1. Zr3GeO8 (No. 47), +1% uniaxial deformation along [010]: rigid-ion Morse (force field) energy relative to the unstrained cell 1.534 meV/atom, uniaxial stress, positive in tension 4.053 GPa
2. GeSi5C5Sn (No. 146), biaxially strained by +1% in the (0001) plane: DFT (PBE) lowest optical phonon at the zone centre (negative if imaginary) 138.2 cm⁻¹, mean electronic relative permittivity 9.489, long-wavelength refractive index (mean over directions) 3.080, birefringence (extraordinary less ordinary index) 0.019